At the GGA-PBE level, B5 Ga1 P6 (Cm, No. 8) ((001) biaxial strain, ε<sub>∥</sub> = +1.5%, ε<sub>⊥</sub> = 0) shows a mean NN distance of 2.016 Å, a minimum distance from P to its nearest neighbors of 1.945 Å and a longest P–X distance (X = first-shell neighbor) of 2.264 Å.
At the GGA-PBE level, Ag2In (Pmm2) (+1.2% biaxial strain in the (100) plane) shows an a-axis lattice constant of 3.095 Å, a unit-cell parameter b of 4.867 Å, a length of lattice vector c of 16.30 Å, a crystal density of 8.938 g/cm3, a mean NN distance of 2.967 Å and a minimum distance from In to its nearest neighbors of 2.957 Å.
According to GGA-PBE, C4 Mo3 Ti1 (C2/m, No. 12) (+1% (001) biaxial strain) has a DOS within ~0.2 eV of E<sub>F</sub> of 0.437 states/eV per atom.
According to PBE+D3(BJ), ordered GaSe<sub>0.75</sub>S<sub>0.25</sub> (R3m, No. 160) has a CBM effective mass of 0.14 m0.
At the GGA-PBE level, Ga3 Mg2 O8 Sc1 (Cm, No. 8) (-0.75% (001) biaxial strain) shows a longest Ga–X distance (X = first-shell neighbor) of 2.114 Å and a strain along the (001) plane normal of 0.824 %.
According to PET-OMat-S (machine-learned potential), wurtzite AlN (P63mc) has a wavenumber of the lowest-lying optical phonon at the Brillouin zone centre (negative if imaginary) of 232.0 cm⁻¹.
According to GGA-PBE, O4 Si1 Ti1 (P-3m1, No. 164) has a mean atomic volume of 20.8 A^3/atom.
According to r²SCAN, PtNi2 (I4/mmm) has a DOS within ~0.4 eV of E<sub>F</sub> of 1.068 states/eV per atom, a spin polarisation of the electronic states near the Fermi level of -64.11 % and a maximum atom-resolved spin moment of 0.777 Bohr magnetons.
According to EAM (force field), D022 TiAl3 (I4/mmm) (+1.5% biaxial strain in the (001) plane) (remark: doubtful: it relaxed to a cell whose proportions differ from the given one's by over 8%) has an E<sub>strained</sub> − E<sub>unstrained</sub> of 3.320 meV per atom and a mean in-plane stress (negative in compression) of 2.036 GPa.
According to revPBE, Pb2HfTiO6 (P4/mmm) (remark: doubtful) has a harmonic mean of the directional hole effective masses of 1.721 m0.
According to GFN1-xTB (tight binding), Mo1 Re1 S8 W2 (Pmm2, No. 25) (remark: doubtful: it relaxed to a cell whose proportions differ from the given one's by over 8%; without LO-TO splitting) has an ω<sub>max</sub>(Γ) of 425 cm⁻¹.
At the PBE+U level, Co1 Dy1 Eu1 Ge2 (C2/m, No. 12) shows a mean atomic volume of 21.6 A^3/atom.
According to rev-vdW-DF2, B1 Sb1 (P6<sub>3</sub>/mmc, No. 194) has a crystal density of 4.744 g/cm3, a mean NN distance of 2.150 Å, an a-axis lattice constant of 3.724 Å and an average Sb-site bond length (3 nearest neighbors) of 2.150 Å.
At the PET-OMat-S (machine-learned potential) level, Zr2Fe (I4/mcm) (+0.5% uniaxial strain along [100]) shows an E<sub>strained</sub> − E<sub>unstrained</sub> of 0.097 meV per atom and a uniaxial stress (+ tensile, − compressive) of 0.285 GPa.
According to PBE+rVV10L, I1 N1 Zn2 (P3m1, No. 156) has a wavenumber of the lowest-lying optical phonon at the Brillouin zone centre (negative if imaginary) of 61.55 cm⁻¹.
At the Stillinger-Weber (force field) level, Cd1 Hg1 S1 Se1 (P3m1, No. 156) (+1% (0001) biaxial strain) shows a mean atomic volume of 26.8 A^3/atom.
At the GGA-PBEsol level, Hf3TiO8 (P-43m) shows a wavenumber of the lowest-lying optical phonon at the Brillouin zone centre (negative if imaginary) of 102.0 cm⁻¹, an average high-frequency dielectric constant of 5.557, a static refractive index n(0) averaged over directions of 2.357 and an extraordinary minus ordinary refractive index of 0.000.
According to PET-OMat-S (machine-learned potential), rutile PtO<sub>2</sub> has a mean atomic volume of 11.3 A^3/atom.
According to LDA, α-SnO (P4/nmm, No. 129) (remark: without LO-TO splitting) has an ω<sub>max</sub>(Γ) of 468 cm⁻¹.
According to EAM (force field), Co8 Ta1 Ti2 W1 (R3m, No. 160) (+1% (0001) biaxial strain) has a mean atomic volume of 13.1 A^3/atom.
At the MACE-MPA-0 (machine-learned potential) level, Cr1 Mo1 N2 (P-3m1, No. 164) shows a bulk modulus of 411 GPa.
At the PET-OMat-S (machine-learned potential) level, Al2 Co2 Ga1 Pt1 (Cmmm, No. 65) shows a modulus of rigidity (Hill average) of 58.47 GPa and a Young's modulus E in the Hill approximation of 157.6 GPa.
At the LDA level, ordered Sc<sub>0.6</sub>In<sub>0.4</sub>N (I4/mmm, No. 139) shows a mean atomic volume of 11.5 A^3/atom.
According to r²SCAN, LaCrTeO6 (P-31m) has a ΔH<sub>f</sub> of -2.12 eV atom⁻¹.